Calculated properties

We ran PBE0-D3(BJ)//ωB97X-D3(BJ) on the gas-phase ligand exchange Cu(iPr-amd) + SiH(CH3)3 → CuH + Si(CH3)3(N(C(CH3)(NCH(CH3)2))(CH(CH3)2)) (iPr-amd: N,N'-diisopropylacetamidinate) (remark: not checked against measurements) and found that its reaction enthalpy at 298 K is 15.3 kJ/mol.
When a Ba–S defect pair (Ba_Hf–S_O) in monoclinic HfO2 (charge +1, spin 1/2, on the O site with 3 Hf at a mean 2.08 Å, about C1 symmetry, nucleus: Hf with 6 O at 2.02 to 2.22 Å and 1 S at 2.48 Å, 2.48 Å from the atom with the most spin) is calculated with DD-PBE0 on HSE06 geometries (remark: this charge is never the stable one; the isotropic part lacks core polarization), the isotropic ¹⁷⁷Hf hyperfine coupling a is -12.7 MHz and the axial ¹⁷⁷Hf hyperfine coupling b (A∥ = a + 2b) is -0.93 MHz.
When a Mg–Ti defect pair (Mg_Si–Ti_Si) in 4H-CSi (4H polytype, charge 0, spin 1, on the quasi-cubic site of Si and the quasi-cubic site of Si, about C1 symmetry, nucleus: Si with 4 C at 1.86 to 1.88 Å, 1.86 Å from the atom with the most spin) is calculated with r²SCAN on HSE06 geometries (remark: the ground state is unsure; the isotropic part lacks core polarization), the isotropic ²⁹Si hyperfine coupling a is 12.5 MHz and the axial ²⁹Si hyperfine coupling b (A∥ = a + 2b) is -0.34 MHz.
When a B–vacancy defect pair (B_Ga–V_N) in wurtzite GaN (P6_3mc) (total spin moment of 1 μB in the +2 charge state and 0 μB in the +1 charge state, with a metastable structure in the +1 charge state) is calculated with DD-r²SCAN (remark: one charge is never the lowest (negative U); such values missed their lab check), the vertical emission energy if radiative (electron capture at charge +2) is 1.68 eV, the vertical photoionization energy (electron release from charge +1) is 3.68 eV and the vertical photoionization energy (hole release from charge +2) is 2.01 eV.
When an Al atom (in C4H10AlO; bonded to O and C, and to Ge of the surface) of the adsorbed product of the step Ge-H* + AlMe2(OiPr) → Ge-AlMe(OiPr)* + CH4 on Ge(100)-(2×1) with two H atoms per dimer, one at each end (surface coverage 0.78 nm⁻²) is calculated with r²SCAN ΔSCF on r²SCAN+rVV10 geometries (remark: its lab check passed, but had no case like this; its calibration, in a metal, may not carry over; the product may have lower forms), the core-level Al 2p3/2 binding energy (from the vacuum level of the adsorbate-free surface, calibrated to one measured line) is 78.13 eV.
We ran LAK on r²SCAN geometries on an In atom (bonded to 5 O and 1 H; to 5 O without the defect; 2.04 Å from the defect) at an O vacancy holding one H (charge -1; as H on metal; the missing O was bonded to 4 In; nearest metals In at 1.7 Å, In at 2.4 Å, In at 2.5 Å, In at 2.5 Å and Zn at 2.8 Å) in indium zinc oxide (amorphous, 2 In per 1 Zn) (remark: such values missed their lab check, which had only other elements; a learned potential made the glass; it may ionize in a larger cell; metals trap two of the electrons, and in HSE06 such forms are almost never as stable as charge +1; includes a lasting rearrangement of the glass) and found that its quadrupole coupling C_Q of ¹¹⁵In is 304 MHz.
When an O atom (bonded to 3 In and 1 Zn; 2.24 Å from the defect) at interstitial H (charge -1; as H on metal; nearest metals In at 1.8 Å, In at 2.0 Å, Zn at 2.5 Å, Zn at 2.7 Å and In at 2.9 Å) in amorphous phase of In-Ga-Zn-O with 5:1:3 cation stoichiometry is calculated with HSE06 on r²SCAN geometries (remark: such values missed their lab check; a learned potential made the glass; usually not the lowest form at this charge), the quadrupole coupling C_Q of ¹⁷O is 1.45 MHz.
We ran ωB97M-V/C-PCM//B3LYP-D4 on the aqueous cleavage of the Si-O bond of Si(OH)3-OB(OH)3⁻ (a cluster model of borosilicate glass) by HO2⁻ (keeping its O-O bond) (3 further explicit waters, etchant at 1 mol/L, an alternative to the lowest path found, associative path) (remark: this method missed its lab check; continuum solvation is poor at so high a charge) and found that its Gibbs energy barrier at 25 °C (largest rise from the reactants or any minimum reached first) is 65.8 kJ/mol.
We ran HSE06 on a Zn–H defect pair (Zn_Al–H_i) in α-Al2O3 (charge -1, spin 1/2, about C3 symmetry, nucleus: O with 4 Al at 1.88 to 1.99 Å and 1 H at 2.04 Å, 2.04 Å from the atom with the most spin, mean of 3 alike) (remark: this charge is never the stable one) and found that its isotropic ¹⁷O hyperfine coupling a is -37.8 MHz, its axial ¹⁷O hyperfine coupling b (A∥ = a + 2b) is -9.16 MHz, its quadrupole coupling eQVzz/h of ¹⁷O is 2.26 MHz, its field-gradient asymmetry η is 0.46, its net spin on the atom (in its Voronoi cell) is 0.050 electrons and its net s spin on the atom (in its PAW sphere) is 0.004 electrons.
We ran PBEsol ΔSCF on r²SCAN+rVV10 geometries on a C atom (in C5H7O2; bonded to 3 H and C; one of 2 alike) of reacted acetylacetone (enol) (split into C5H7O2 (on Y) and H (on O)) on hydroxylated bixbyite Y2O3(111) surface with 3.1 bridging OH groups per nm² (surface coverage 0.52 nm⁻²) (remark: not checked against measurements; other products may be lower) and found that its core-level C 1s binding-energy shift (relative to C bonded to 3 H and C in gaseous Hacac, a mean over 2 such atoms) is -1.56 eV.
We ran r²SCAN with HSE06 band edges on substitutional Sr on the Ga site (Sr_Ga) in ordered Ga0.875Al0.125As (F-43m) (ordered alloy, Wyckoff 24g, coordinated by 4 As at an average distance of 2.46 Å, most favourable growth limit, chemical potentials relative to the elemental phases of -2.57 eV (Sr) and -0.8 eV (Ga)) (remark: not converged with the cell's size; the defect may not keep this charge in a larger cell; not checked against measurements) and found that its formation energy with Fermi level at valence band top (charge +1) is 3.29 eV.
When the reaction Ta((CH3)3CN)(N(CH3)2)2(NH2)* → Ta((CH3)3CN)(HN(CH3)2)(N(CH3)2)(NH)* on N-terminated ε-TaN(10-11) is calculated with rev-vdW-DF2 (remark: this method puts whole depositions too far uphill), the reaction energy (each species adsorbed separately) is 0.08 eV.
We ran harmonic transition-state theory on optB88-vdW//rev-vdW-DF2 on the reaction Ir(MeCp)* + O* → Ir(cyclo[C(CH2)CHCHCHCH])* + OH* on Ir(211) (remark: the same calculation in rev-vdW-DF2 missed its lab check on barriers; an adsorbate's ring lies on the surface, and has nearly left its metal) and found that its log10 of the backward rate constant in s⁻¹ (300 °C, per site at unit coverages) is -0.4.
When an Os adatom on Ru(10-10) is calculated with RPBE (remark: the same calculation in r2SCAN+rVV10 missed its lab check on metal adatoms; the program warned about an electronic state; functionals disagree on its spin; the slab's magnetism may be an artefact), the adsorption energy from the free atom (negative if bound) is -6.122 eV.
When interstitial W in a-SiCN:H with 39 at.% H (charge state 0, averaged over the lowest-energy site in each cell) is calculated with DD-PBE0 on r²SCAN geometries (remark: not checked against measurements; the glass is a bond-switching model; the glass settled further in some cells), the solution energy (against a free W atom) is -3.88 eV.
We ran r2SCAN on an O atom (bonded to 2 Ga and 1 Zn; 2.78 Å from the defect) at interstitial H (charge -1; as H on metal; nearest metals Ga at 1.6 Å, Zn at 1.7 Å, Zn at 2.8 Å, Ga at 3.1 Å and Zn at 3.4 Å) in gallium zinc oxide (amorphous, 1 Ga per 2 Zn) (remark: not checked against measurements; a learned potential made the glass; usually not the lowest form at this charge; includes a lasting rearrangement of the glass; without the cell's charged background, about 0.2 eV higher per unit of positive charge; with the core hole its sign may differ) and found that its initial-state O 1s binding-energy shift (relative to its element's mean in the defect-free film) is 0.34 eV and its initial-state O 1s binding-energy shift (relative to the same atom without the defect) is 0.34 eV.
We ran r²SCAN+rVV10//rev-vdW-DF2 on the reaction Al(C2H5)(CH3O)* → Al(CH3O)* + C2H5* on Al-terminated D023-ZrAl3(110) (remark: the same calculation in rev-vdW-DF2 missed its lab check) and found that its activation barrier from the adsorbed reactant is 0.90 eV.
We ran r²SCAN molecular dynamics on one impact of a neutral 50 eV Xe atom on chlorine-terminated silicon (100) in the 2×1 reconstruction (one Cl at each end of every dimer) (normal incidence, aim point 0.1 Å from the highest-lying Si, line–atom distances 0.75 Å (Cl, 1.9 Å above top) and 0.10 Å (Si, at top), 0 K slab) (remark: one trajectory, not a mean) and found that its greatest depth of the Xe (below the host's highest atom, negative above it) is 1.76 Å, its closest approach of the projectile to any Cl atom is 1.90 Å, its closest approach of the projectile to any Si atom is 2.40 Å, its greatest recoil energy of any of the slab's Si atoms is 8.95 eV and its greatest recoil energy of any of the slab's Cl atoms is 23.48 eV.
We ran r2SCAN on Si diffusion along the coincidence interface of Rh(111) with bcc Ta(110) (commensurate 6:5 supercell, rotated 19.5°, with Ta strained -0.4%/-2.4%) (remark: this method missed its lab check; an idealized interface; metastable, as the host can rebuild around the defect) and found that its energy of the pair of substitutional Si and a vacancy on Rh sites above the most stable state of Si there is 1.11 eV.
When the reaction Ge-S + HCl → Ge-Cl + H-S of one molecule with one Ge-S bond in GeS2 in non-crystalline form (attack on Ge bonded to 4 S, cleaving one typical 2.21 Å bond to S that bridges 2 Ge at 98°) is calculated with PBE0-D3(BJ) on r²SCAN+rVV10 geometries (remark: the same calculation in r2SCAN+rVV10 missed its lab check on reaction energies; a learned potential made the glass; other bonds change too), the reaction energy (from the free gas and the empty glass, negative if favourable) is 0.06 eV.
When a (100)-oriented surface of NiSi2 (Fm-3m) (fluorite-type structure, 16.2 Å slab relaxed in a 1×1 cell, cut between atomic planes 1.35 Å apart, Si-terminated on one side and Ni-terminated on the other) is calculated with r2SCAN, the work function (on the side cut with Si outermost) is 4.89 eV and the work function (on the side cut with Ni outermost) is 4.16 eV.
We ran HSE06 on r²SCAN geometries on a Zn atom (bonded to 4 O; 3.86 Å from the defect) at interstitial H (charge -1; as H on metal; nearest metals Ga at 1.6 Å, Zn at 1.8 Å, In at 2.5 Å, Zn at 2.7 Å and Ga at 3.1 Å) in amorphous In-Ga-Zn oxide (In:Ga:Zn = 4:1:1) (remark: such values missed their lab check; a learned potential made the glass; usually not the lowest form at this charge; includes a lasting rearrangement of the glass; the sign means little, as η is near 1) and found that its quadrupole coupling C_Q of ⁶⁷Zn is -25.7 MHz.
We ran PBEsol on an adsorbed Co monomer on compressively strained Rh(111) (1.5%, biaxial) and found that its distance to the nearest Rh atom (at the easiest hop's saddle) is 2.28 Å, its height above the clean surface's outermost atom (at the easiest hop's saddle) is 1.81 Å, its Bader charge (at the easiest hop's saddle) is 0.32 e and its magnitude of its Hirshfeld spin moment (at the easiest hop's saddle) is 2.14 μB.
We ran LAK with a full core hole on r²SCAN geometries on an O atom (of a hydroxyl; neighbours Ga at 1.86 Å (which has 4 O), Zn at 1.92 Å (4 O); H at 0.982 Å; 0.98 Å from the defect) at interstitial H (charge +1; as a hydroxyl; nearest metals Ga at 2.4 Å, Zn at 2.4 Å, In at 3.1 Å, Ga at 3.3 Å and Ga at 3.3 Å) in low-density a-InGaZnO4 model with ρ = 5.24 g·cm⁻³ (broadening width 1 eV, energies corrected to reproduce the experimental peak in ZnO) (remark: not checked against measurements; a learned potential made the glass) and found that its peak cross-section of the O K-edge absorption (1st of 2 peaks) is 1.73 Mb and its peak cross-section of the O K-edge absorption (2nd of 2 peaks) is 0.37 Mb.